Simulation summary

We ran r2SCAN+rVV10 on lithium magnesium indium phosphide (Li2Mg2In3P5) (I-4m2) and found that its enthalpy of formation is -0.59 eV per atom.
We ran r2SCAN+rVV10 on TlSnCl3 (Cmc21) and found that its enthalpy of formation is -1.21 eV per atom.
We ran r2SCAN+rVV10 on CaSbSe2I (C2/m) and found that its enthalpy of formation is -1.14 eV per atom.
We ran rev-vdW-DF2 on MgGaF3 (Pm-3m) and found that its enthalpy of formation is -2.84 eV per atom.
When D023 Pd3Tl is calculated with r²SCAN, the enthalpy of formation is -0.25 eV per atom.
We ran r2SCAN+rVV10 on potassium tin tribromide (P21/m) and found that its enthalpy of formation is -1.29 eV per atom.
When titanium aluminum boride (Ti2AlB2) (R-3m) is calculated with r2SCAN+rVV10, the enthalpy of formation is -0.79 eV per atom.
When sodium lithium hydride (NaLi2H3) (Cmc21) is calculated with r²SCAN, the enthalpy of formation is -0.37 eV per atom.
When sodium calcium iron fluoride (NaCaFeF6) (P3) is calculated with r²SCAN, the enthalpy of formation is -3.21 eV per atom.
We ran r²SCAN on BaBeGeO4 (P3) and found that its enthalpy of formation is -2.56 eV per atom.
When cesium lead fluoride (Cs3Pb2F7) (C2/c) is calculated with r²SCAN, the enthalpy of formation is -2.73 eV per atom.
When potassium aluminum oxide (K3AlO3) (C2/m) is calculated with r²SCAN, the enthalpy of formation is -2.17 eV per atom.
When Ti2O3F (Amm2) is calculated with r2SCAN+rVV10, the enthalpy of formation is -3.40 eV per atom.
We ran r²SCAN on FrRb2GeF7 (P4/mbm) and found that its enthalpy of formation is -2.97 eV per atom.
When iridium platinum boride (IrPtB) (Fddd) is calculated with r²SCAN, the enthalpy of formation is -0.29 eV per atom.
When LuTeCl (Pmmn) is calculated with r2SCAN+D4, the enthalpy of formation is -1.99 eV per atom.
We ran r²SCAN on thallium silver titanium telluride (TlAgTiTe3) (P21/m) and found that its enthalpy of formation is -0.54 eV per atom.
We ran r²SCAN on Sr2Hg (P4/mmm) and found that its enthalpy of formation is -0.40 eV per atom.
We ran r²SCAN on Ge3TeI2Br2 (C2) and found that its enthalpy of formation is -0.32 eV per atom.
When FrGaSi2O6 (C2221) is calculated with r²SCAN, the enthalpy of formation is -2.68 eV per atom.
When erbium niobium carbide (ErNb3C4) (R-3m) is calculated with r²SCAN, the enthalpy of formation is -0.64 eV per atom.
We ran r²SCAN on Li2AuAl intermetallic (F-43m) and found that its enthalpy of formation is -0.52 eV per atom.
We ran r2SCAN+rVV10 on LaCdAsI2 (R3m) and found that its enthalpy of formation is -1.09 eV per atom.
We ran r²SCAN on barium silver hydride (Ba2AgH4) (I4/mmm) and found that its enthalpy of formation is -0.42 eV per atom.